DFT results

[r2SCAN meta-GGA] quaternary Heusler MnFeCoSi: CIELAB lightness = 80, CIE 1976 a* coordinate = -3, CIELAB b* (+ yellow, − blue) = 4, colour coordinate C* (CIELAB) = 5